DFT results

amorphous Te0.4Si0.36As0.24; r2SCAN+rVV10 (remark: a learned potential made the glass); mean Born charge (As) -0.39 e; mean Born charge (Si) 1.39 e; mean Born charge (Te) -1.00 e
amorphous silicon aluminum calcium boron oxynitride (Al/(Si+Al+Ca+B) = 0.27, Ca/(Si+Al+Ca+B) = 0.19, B/(Si+Al+Ca+B) = 0.16, N/(N+O) = 0.38); r2SCAN+rVV10 (remark: a learned potential made the glass); mean Born charge (Al) 2.68 e; mean Born charge (B) 1.90 e; mean Born charge (Ca) 2.38 e; mean Born charge (N) -2.17 e; mean Born charge (O) -1.87 e; mean Born charge (Si) 3.12 e